First-principles data

When a C atom (in C3H9Si; bonded to 3 H and Si; one of 3 alike) of the adsorbed product of the step N-H* + SiMe3(NMe2) → N-SiMe3* + HNMe2 on GaN(101̄0) fully covered with Ga-NH₂ and N-H groups (one NH₂ per top Ga, one H per top N) (at a coverage of 1.01/nm²) is calculated with HSE06 ΔSCF on r2SCAN+rVV10 geometries (remark: its lab check passed, but had no case like this; the product may have lower forms), the C 1s XPS binding energy referred to the vacuum level of the surface before adsorption and calibrated to a single measured peak is 288.33 eV. We ran r2SCAN ΔSCF on r2SCAN+rVV10 geometries on a C atom (in C12H29HfO4; bonded to 3 H and C; one of 8 alike) of reacted Hf(OiPr)4 (turned into C12H29HfO4 (with H from the slab, on O)) on α-cristobalite SiO₂(101) slab with single (Q3) silanols at a coverage of 4.9 nm⁻² (at a coverage of 0.61/nm²) (remark: its lab check passed, but had no case like this; other products may be lower) and found that its C 1s XPS binding energy referred to the vacuum level of the surface before adsorption and calibrated to a single measured peak is 289.87 eV. When a C atom (bonded to O and 2 C, and to Ir of the surface; C-O 1.39 Å, C-C 1.49 to 1.53 Å, C-surface Ir 2.15 Å) of intact adsorbed hexafluoroacetylacetone (enol) on uncovered (111) face of iridium (at a coverage of 0.98/nm²) is calculated with RPBE ΔSCF on r2SCAN+rVV10 geometries (remark: its lab check passed, but had no case like this), the EB(C 1s) (EF = 0, calibrated to one experimental line) is 285.38 eV. When a C atom (bonded to H and 2 C, and to 2 Mo of the surface; one of 2 alike) of intact adsorbed (2,4-dimethylpentadienyl)(ethylcyclopentadienyl)ruthenium on bare Mo(110) (coverage 0.89 per nm²) is calculated with r2SCAN ΔSCF on r2SCAN+rVV10 geometries (remark: its lab check passed, but had no case like this; partly dissociated, with a bond stretched by over 18%), the EB(C 1s) (EF = 0, calibrated to one experimental line) is 284.20 eV. When a C atom (bonded to H, O and 2 C; one of 4 alike) of intact adsorbed Hf(OiPr)4 on hydroxyl-terminated α-Al₂O₃(0001) at a bridging OH coverage of 15.3 nm⁻² (at a coverage of 0.73/nm²) is calculated with r2SCAN ΔSCF on r2SCAN+rVV10 geometries (remark: its lab check passed, but had no case like this), the C 1s XPS binding energy referred to the vacuum level of the surface before adsorption and calibrated to a single measured peak is 290.85 eV. When a C atom (bonded to 2 F and 2 C; one of 4 alike) of intact adsorbed octafluorocyclobutane on HfO₂(1̄11) (monoclinic, clean surface) (at a coverage of 0.76/nm²) is calculated with r2SCAN ΔSCF on r2SCAN+rVV10 geometries (remark: its lab check passed, but had no case like this), the C 1s XPS binding energy referred to the vacuum level of the surface before adsorption and calibrated to a single measured peak is 296.77 eV. When a C atom (in C5O5W; bonded to O and W; one of 2 alike) of the adsorbed product of the step W(CO)5* → W(CO)4* + CO* (earlier: W(CO)6 dissociates at its bond to CO) on uncovered (111) face of rhodium (at a coverage of 1.01/nm²) is calculated with r2SCAN ΔSCF on r2SCAN+rVV10 geometries (remark: its lab check passed, but had no case like this; the product may have lower forms), the EB(C 1s) (EF = 0, calibrated to one experimental line) is 285.53 eV. When a C atom (bonded to 3 H and Hf) of intact adsorbed HfCp2Me2 on (0001) face of ruthenium with 25% of its hcp hollows filled by oxygen in a 2×2 superstructure (at a coverage of 0.99/nm²) is calculated with RPBE ΔSCF on r2SCAN+rVV10 geometries (remark: its lab check passed, but had no case like this; at best metastable, as a reacted form is lower; the hole is probably overscreened in this small cell), the EB(C 1s) (EF = 0, calibrated to one experimental line) is 283.76 eV. When a C atom (bonded to 3 H and N; one of 8 alike) of intact adsorbed Hf(NMe2)4 on non-crystalline InGaZnO₄ carrying 6.9 OH per nm² of surface (at a coverage of 0.86/nm²) is calculated with r2SCAN ΔSCF on r2SCAN+rVV10 geometries (remark: its lab check passed, but had no case like this; one small patch, and a learned potential made the glass; the surface is metastable, as it has a lower form), the C 1s XPS binding energy referred to the vacuum level of the surface before adsorption and calibrated to a single measured peak is 290.42 eV. When a C atom (bonded to 2 H, N and C; C-N 1.46 Å, C-C 1.52 Å) of intact adsorbed SiH3(NEt2) on bare RuAl(110) (coverage 1.00 per nm²) is calculated with RPBE ΔSCF on r2SCAN+rVV10 geometries (remark: its lab check passed, but had no case like this; at best metastable, as a reacted form is lower), the EB(C 1s) (EF = 0, calibrated to one experimental line) is 285.61 eV. We ran RPBE ΔSCF on r2SCAN+rVV10 geometries on a C atom (bonded to 3 H and C; one of 5 alike) of gaseous pentaethoxoniobium (Nb(OEt)5) (isolated molecule) (remark: its lab check passed, but lacked some of these elements) and found that its C 1s binding energy (referenced to the vacuum level, calibrated to one measured line) is 290.25 eV and its EB(C 1s) − EB(C 1s of C bonded to 4 H in gas-phase CH₄) is -0.59 eV. We ran PBEsol ΔSCF on r2SCAN+rVV10 geometries on a C atom (in C6H6N; bonded to N and 2 C) of the adsorbed product of the step OH* + aniline → NHPh* + H2O on hydroxylated wurtzite ZnO(0001) (5.6 bridging OH/nm²) (at a coverage of 0.92/nm²) (remark: the slab has an unscreened polarization field; the slab's own field lowers the top's lines by roughly 0.2 eV against the substrate's; the product may have lower forms) and found that its C 1s XPS binding energy referred to the vacuum level of the surface before adsorption and calibrated to a single measured peak is 288.82 eV.